First-principles data

Q: What does r2SCAN+rVV10 give for the (110) face of TiTaFeCo intermetallic (F-43m) (6.3 Å thin film) (remark: doubtful)?
A: The density of states within about 0.2 eV of the Fermi energy is 0.730 states/eV per atom, the spin polarization near the Fermi level is -11.87 % and the maximum spin magnetic moment on a single atom is 1.657 Bohr magnetons.

Task: estimate the DFT (r2SCAN) result for the (11-20) face of Nb$_{3}$MoAl$_{2}$C$_{2}$ (niobium molybdenum aluminum carbide) (P3m1) (7.7 Å thin film).
Answer: density of states within about 0.2 eV of the Fermi energy 0.515 states/eV per atom